Calculated properties

At the HSE06 level, Sr$_{6}$MgSn(BO$_{3}$)$_{6}$ (space group R$\bar{3}$) shows a calculated least direct gap of 6.13 eV and a calculated band gap with spin-orbit coupling of 6.04 eV.

According to HSE06, CdAsP (space group Pna21) has a calculated band gap of 1.85 eV.

At the r²SCAN level, Mn3Se2S4 (space group P3m1) (remark: the magnetic order is undecided) shows a net magnetic moment of 1.00 μB/atom.

At the PBEsol level, Ni$_{2}$Zn$_{2}$Ge (space group P$\bar{3}$m1) (wavelength: 555, thickness: 200) shows a yellowness b* of 4, a chroma C* of 6, a share of sunlight that a flat surface absorbs of 40 %, a transmittance of daylight through a film 200 nm thick of 0.00 %, a width of the hyperbolic range of photon energy of 0.00 eV and a contrast of the reflectance between polarisations at 555 nm of 2 points.

At the r²SCAN level, Ag$_{2}$SnTe$_{2}$Se (space group Cmc2$_{1}$) (gap: G0W0, wavelength: 248, thickness: 500) shows a calculated Kane energy of the transition across the least direct gap of 1.19 eV.

At the PBEsol, with independent particles level, Er$_{2}$Rh$_{3}$Si (space group R$\bar{3}$m) (gap: HSE06) shows a thickness for an optical density of 3 at 193 nm of 53 nm, a film's refractive index n at 193 nm of 1.56 and a film's extinction coefficient k at 193 nm of 2.06.

At the r²SCAN with the gap of HSE06, with independent particles level, weberite-type La$_{3}$TaO$_{7}$ shows a highest principal long-wave refractive index of 2.05 and an energy of the single oscillator that stands for its dispersion of 9.4 eV.

At the r²SCAN level, Sr$_{3}$CaSi$_{8}$ (space group R32) shows a net magnetic moment of 0.00 μB/atom.

At the Boltzmann equation in r²SCAN+U level, ilmenite-type MnSnO3 (space group R-3) (remark: without scattering by spins) shows a ratio of the lattice thermal conductivity in r2SCAN+U at 300 K in the best direction to that in the worst of 1.34, a lattice thermal conductivity in r2SCAN+U at 300 K in the worst direction of 6.98 W/(m K) and a mean lattice thermal conductivity at 300 K by the Boltzmann equation in r2SCAN+U of 8.56 W/(m K).

According to HSE06, GeIBr (space group R$\bar{3}$m) has an assured density-of-states mass of the holes in HSE06 of 3.61 mₑ and a mean hole mass within the layers in HSE06 of 3.045 mₑ.

According to r²SCAN, HfTi$_{2}$N$_{4}$ (space group Pnma) has a net magnetic moment of 0.00 μB/atom.

According to r²SCAN+rVV10, AgAsSe$_{2}$ (space group R$\bar{3}$m) has a shear modulus of 28 GPa and a Young's modulus of 76 GPa.

According to HSE06, LaAgOSe (space group P4/nmm) has a calculated least direct gap of 2.17 eV and a calculated band gap with spin-orbit coupling of 2.05 eV.

At the r²SCAN level, LiAg$_{2}$Ge (space group Fm$\bar{3}$m) shows a density of 7.61 g/cm³, an energy above competing phases of 48 meV/atom and a states at Fermi level of 0.24 per eV per atom.

According to r²SCAN with the coupling to phonons, Zr$_{3}$SiO (space group Cmcm) has a Sommerfeld coefficient γ in r2SCAN, with any correction for spin-orbit coupling of 4.78 mJ/(mol K²).

At the r²SCAN level, the (115) Ta$_{2}$Pd surface (space group Fmmm) shows a work function of 4.31 eV.

According to HSE06, K$_{2}$Ca(CO$_{3}$)$_{2}$ (space group R$\bar{3}$m) has a calculated least direct gap of 6.40 eV.

According to Boltzmann equation in the hybrid HSE06, lanthanum stannate pyrochlore (temperature: 300) has a mean lattice thermal conductivity at 300 K by the Boltzmann equation in HSE06 of 6.45 W/(m K), a lattice thermal conductivity in its worst direction at 300 K by the Boltzmann equation in HSE06 of 6.45 W/(m K), a ratio of the best direction's lattice thermal conductivity to the worst's at 300 K by the Boltzmann equation in HSE06 of 1.00, a mean width of the phonons, as a share of their frequency, at 300 K by the Boltzmann equation in HSE06 of 2.33 % and a share of the lattice thermal conductivity that is tunnelling between modes at 300 K by the Boltzmann equation in HSE06 of 6.99 %.

At the Meep, on r²SCAN with the gap of HSE06 level, MgZn$_{2}$Se$_{3}$ (space group Cc) shows an efficiency of a flat lens's zone at 633 nm of 53.6 %.

At the r²SCAN+rVV10 level, the (201) As$_{2}$OS$_{2}$ surface (space group P4/nmm) (remark: perhaps lowered by a distortion) shows a surface energy of 0.24 J/m2.

At the HSE06 level, mcbirneyite (copper(II) orthovanadate) (remark: without scattering by spins) shows a lattice thermal conductivity along a at 300 K by the Boltzmann equation in HSE06 of 8.61 W/(m K), a lattice thermal conductivity along b at 300 K by the Boltzmann equation in HSE06 of 3.89 W/(m K), a lattice thermal conductivity along c at 300 K by the Boltzmann equation in HSE06 of 7.23 W/(m K), a mean lattice thermal conductivity with one isotope of each element at 300 K by the Boltzmann equation in HSE06 of 7.10 W/(m K) and a lattice thermal conductivity in its best direction at 300 K by the Boltzmann equation in HSE06 of 11.83 W/(m K).

According to AMSET without the carriers' screening of phonons (r²SCAN's bands fitted to HSE06's, with spin-orbit coupling), SrPb2SnTe4 (space group R-3m) (temperature: 900, bands: hse06, carriers: holes, doping: 19) has a Seebeck coefficient with 10¹⁹ holes per cm³ at 900 K by AMSET of 345 μV/K, a peak power factor with holes at 900 K by AMSET of 3.1 μW/(cm K²), a peak power factor with holes at 900 K by AMSET along the best axis of 3.8 μW/(cm K²), a ratio of the best axis's peak power factor with holes at 900 K by AMSET to the worst axis's at that doping of 1.3 and a peak figure of merit with holes at 900 K for an assumed lattice of 0.22.

According to r²SCAN, CsNbN2 (space group Fd-3m) has a volume of 22.0 Å³/atom.

At the r²SCAN+rVV10 level, Zn$_{2}$Si$_{2}$As$_{3}$P (space group C2) shows a lattice thermal conductivity along a at 300 K by the Boltzmann equation in r2SCAN of 20.68 W/(m K), a lattice thermal conductivity along b at 300 K by the Boltzmann equation in r2SCAN of 21.54 W/(m K), a lattice thermal conductivity along c at 300 K by the Boltzmann equation in r2SCAN of 21.92 W/(m K), a free path beyond which half of the heat is carried at 300 K by the Boltzmann equation in r2SCAN of 318.1 nm, a mean lattice thermal conductivity with one isotope of each element at 300 K by the Boltzmann equation in r2SCAN of 22.43 W/(m K) and a share of the heat-carrying phonons' scattering that is by four-phonon collisions at 300 K by the Boltzmann equation in r2SCAN of 7.8 %.